{"compound": "triclinic C₄₆H₅₄Si₂", "space_group": "P1̄", "method": "non-SCC DFTB+LJ (tight binding)", "calculated minimum direct band gap [eV]": 1.467}
{"compound": "PNO2F6", "space_group": "C2/m", "system": "at 2 GPa", "method": "QSGW", "calculated minimum direct band gap [eV]": 11.48}
{"compound": "fcc Ar", "space_group": "Fm-3m", "system": "at 6 GPa", "measured": "Ar (fcc, Fm-3m) at ambient pressure: band gap 14.19 eV", "method": "sX-LDA", "calculated minimum direct band gap [eV]": 10.41, "directionally averaged hole effective mass (harmonic mean) [m_e]": 1.444}
{"compound": "cubic H₆Mg₂Ru", "space_group": "Fm3̄m", "system": "+2% [111] uniaxial strain, lateral dimensions fixed", "method": "HSE", "calculated minimum direct band gap [eV]": 4.530, "strain energy Es [meV per atom]": 1.296, "σ (uniaxial, tension positive) [GPa]": 2.965}
{"compound": "monoclinic AgAsCu₂O₃S", "space_group": "Cm", "method": "r²SCAN", "remark": "doubtful: the gap is so narrow that the bands may be crossed or inverted", "calculated minimum direct band gap [eV]": 0.353}
{"compound": "triclinic Ag₂CdGa₂S₈Zn₃", "space_group": "P1", "system": "[010] axis strained uniaxially by -3%", "method": "HSEsol", "calculated minimum direct band gap [eV]": 2.508}
{"compound": "rhombohedral AlInSe₆Zn₃", "space_group": "R3", "method": "r2SCANh", "calculated minimum direct band gap [eV]": 2.392}
{"compound": "tetragonal HgO₆Ta₂", "space_group": "P4₂/mnm", "method": "N12-SX", "calculated minimum direct band gap [eV]": 3.954}